DFT results

| Crystal | Case | Method | Shortest O–Rh bond length between adsorbate and surface [angstrom] |
|---|---|---|---|
| atomic O adsorbed on Rh(111) precovered with 1.9 (MeCp) per nm² | 1.57 nm² cell | rev-vdW-DF2 | 2.00 |